Computed values

- N5Nb3Ti2 in #139: SevenNet-0 (machine-learned potential) bulk modulus 281 GPa
- MgZrSb2 in P-3m1, (10-10) surface, 7.1 Å film: r²SCAN+SOC (remark: doubtful: it includes the strain energy of another functional's geometry) surface energy 0.81 J/m2
- C2HfN3Ti4 in #12, (001) surface, 4.8 Å film: HSE06 calculated band gap 0.00 eV
- Al2As3Ga2P in #8, neutral Ga vacancy (site 3 of 3), 32-atom cell: MS0 (remark: doubtful: the moment doesn't fit the electron count, so bands are partly filled on this k-mesh) net spin moment of the cell 1.593 μB, largest spin moment on one atom 0.282 μB